Q: What does PBEsol+SOC give for the Re_Si defect in cubic barium disilicide (site fraction 1/16) (remark: doubtful)?
A: The net spin magnetisation per cell is 0.264 μB, the largest local spin magnetic moment μ_spin is 0.061 μB and the highest atom-resolved orbital moment m_L in absolute value is 0.005 μB.

Task: estimate the r2SCAN+rVV10 result for the Na_Al defect (site 1 of 2) in SrAl4O7 (strontium dialuminate) [No. 15] (site fraction 1/8).
Answer: net spin magnetisation per cell 2 μB and largest local spin magnetic moment μ_spin 0.680 μB

Q: What does TASK give for the Si_N defect (site 1 of 4) in ordered Hf0.5Ti2.5N2O3 [No. 8] (site fraction 1/12)?
A: The net spin magnetisation per cell is 1 μB and the largest local spin magnetic moment μ_spin is 0.333 μB.

Task: estimate the PBEsol result for the Te_Sc defect in wolframite-type scandium tantalate [No. 13] (site fraction 1/8).
Answer: net spin magnetisation per cell 1 μB and largest local spin magnetic moment μ_spin 0.216 μB

Q: What does MVS give for the neutral Ca_Co defect in dolomite-type CaCoC2O6 (simulation box of 40 atoms)?
A: The net spin magnetisation per cell is 8.996 μB and the largest local spin magnetic moment μ_spin is 2.749 μB.

Task: estimate the EV93 result for the Bi_Hf defect in Gd2Hf2O7 (gadolinium hafnate) [No. 227] (site fraction 1/8).
Answer: net spin magnetisation per cell 55 μB and largest local spin magnetic moment μ_spin 6.750 μB

Task: estimate the PBEsol result for the neutral V_As defect (next to 2 Al and 2 Ga) in ordered Ga2.5Al0.5N2As [No. 8] (simulation box of 36 atoms) (remark: doubtful).
Answer: net spin magnetisation per cell 0.333 μB and largest local spin magnetic moment μ_spin 0.052 μB

Q: What does LDA give for the neutral V_Mo defect (site 4 of 4) in ordered MoS0.5Se1.5 [No. 25] (simulation box of 48 atoms)?
A: The net spin magnetisation per cell is 0.010 μB and the largest local spin magnetic moment μ_spin is 0.001 μB.

Task: estimate the LDA result for Y substituting for Nb in wolframite-type ScNbO4 [P2/c] (1 in 4).
Answer: net spin magnetisation per cell 2 μB and largest local spin magnetic moment μ_spin 0.181 μB

Q: What does PBEsol give for the neutral P_Pd defect in Rb2PdP2 [No. 63] (simulation box of 30 atoms) (remark: doubtful: the moment doesn't fit the electron count, so bands are partly filled on this k-mesh)?
A: The net spin magnetisation per cell is 0.831 μB and the largest local spin magnetic moment μ_spin is 0.142 μB.

Q: What does r2SCAN give for Ge substituting for B in CaB2H8 [P42/m] (1 in 8)?
A: The net spin magnetisation per cell is 1 μB and the largest local spin magnetic moment μ_spin is 0.117 μB.

Q: What does r2SCAN+rVV10 give for the Nb_Sn defect in thoreaulite (Ta2SnO6) (site fraction 1/4)?
A: The net spin magnetisation per cell is 3 μB and the largest local spin magnetic moment μ_spin is 1.245 μB.

Task: estimate the DSH result for the neutral Cl_i defect in PbCl2 (lead chloride) [No. 225] (simulation box of 24 atoms).
Answer: net spin magnetisation per cell 1 μB and largest local spin magnetic moment μ_spin 0.473 μB

Q: What does WC give for the P_O defect (site 2 of 3) in Sr2Sn3O8 [No. 12] (site fraction 1/16)?
A: The net spin magnetisation per cell is 1 μB and the largest local spin magnetic moment μ_spin is 0.685 μB.

Q: What does AM05 give for the neutral V_Sr defect in BaSr2ZnF8 [No. 10] (simulation box of 36 atoms)?
A: The net spin magnetisation per cell is 2 μB and the largest local spin magnetic moment μ_spin is 0.160 μB.

Q: What does AM05 give for the Al_Sn defect in ordered CdSn0.5Si0.5O3 [No. 146] (site fraction 1/4)?
A: The net spin magnetisation per cell is 0.999 μB and the largest local spin magnetic moment μ_spin is 0.078 μB.

Q: What does r2SCAN give for Hf substituting for Ga (site 2 of 2) in γ-GaSe [R3m] (1 in 14)?
A: The net spin magnetisation per cell is 1 μB and the largest local spin magnetic moment μ_spin is 0.366 μB.

Task: estimate the vdW-DF-C09 result for the neutral V_La defect in La6IrO12 [No. 148] (simulation box of 38 atoms).
Answer: net spin magnetisation per cell 3 μB and largest local spin magnetic moment μ_spin 0.883 μB

Task: estimate the rev-vdW-DF2 result for the B_Sn defect in 4H-tin disulfide (site fraction 1/8).
Answer: net spin magnetisation per cell 1.001 μB and largest local spin magnetic moment μ_spin 0.203 μB

Q: What does r2SCAN give for the Sb_Si defect in Mg2SiO4 (magnesium orthosilicate) [No. 36] (site fraction 1/6)?
A: The net spin magnetisation per cell is 1 μB and the largest local spin magnetic moment μ_spin is 0.153 μB.

Task: estimate the PBEsol result for the Pa_U defect in Ba3UAgS6 [No. 167] (site fraction 1/4).
Answer: net spin magnetisation per cell 3 μB and largest local spin magnetic moment μ_spin 1.034 μB

Q: What does LDA give for the neutral V_Al defect in Sr2RuAlO6 [No. 225] (simulation box of 40 atoms) (remark: not the ground state; doubtful)?
A: The net spin magnetisation per cell is 4.984 μB and the largest local spin magnetic moment μ_spin is 0.727 μB.

Task: estimate the mTASK result for the neutral Rh_Cd defect in spinel CdRh2O4 (simulation box of 28 atoms).
Answer: net spin magnetisation per cell 3 μB and largest local spin magnetic moment μ_spin 2.196 μB

Task: estimate the LDA result for the neutral V_Cl defect (site 3 of 6) in Li2AgMnCl6 [No. 1] (simulation box of 30 atoms).
Answer: net spin magnetisation per cell 13 μB and largest local spin magnetic moment μ_spin 4.222 μB

Task: estimate the r2SCAN+D3(BJ) result for the Ge_Sb defect in ordered Cs0.5Rb0.5CdSb [No. 164] (site fraction 1/8) (remark: doubtful: the moment doesn't fit the electron count, so bands are partly filled on this k-mesh).
Answer: net spin magnetisation per cell 0.556 μB and largest local spin magnetic moment μ_spin 0.186 μB

Task: estimate the r2SCAN+D4 result for the neutral V_Zn defect in ZnBiInS4 [No. 74] (simulation box of 28 atoms) (remark: doubtful: the moment doesn't fit the electron count, so bands are partly filled on this k-mesh).
Answer: net spin magnetisation per cell 0.870 μB and largest local spin magnetic moment μ_spin 0.063 μB

Task: estimate the MVS result for the Ti_Lu defect in LiLuC2O6 [No. 148] (site fraction 1/4).
Answer: net spin magnetisation per cell 0.996 μB and largest local spin magnetic moment μ_spin 0.898 μB

Task: estimate the r2SCAN result for the Co_Ga defect in orthorhombic lanthanum gallate [No. 62] (site fraction 1/8) (remark: doubtful: two programs disagree under PBEsol).
Answer: net spin magnetisation per cell 4 μB and largest local spin magnetic moment μ_spin 3.031 μB

Task: estimate the PBEsol result for Mg substituting for Zn in CuZn2P2O8 [P-1] (1 in 4).
Answer: net spin magnetisation per cell 2 μB and largest local spin magnetic moment μ_spin 0.626 μB

Task: estimate the HSE06 result for the Ge_In defect (next to 1 As and 3 P) in In2Ga4PAs5 [No. 156] (site fraction 1/8) (remark: doubtful).
Answer: net spin magnetisation per cell 0.000 μB and largest local spin magnetic moment μ_spin 0.000 μB

Task: estimate the r2SCAN result for the Ag_Mo defect in tetragonal barium molybdate (site fraction 1/4).
Answer: net spin magnetisation per cell 3 μB and largest local spin magnetic moment μ_spin 0.754 μB

Task: estimate the vdW-DF-C09 result for N substituting for O (6-fold site) in La2O3 [C2/m] (under -1% of biaxial strain in the (11-20) plane, 1 in 18) (remark: doubtful).
Answer: net spin magnetisation per cell 1 μB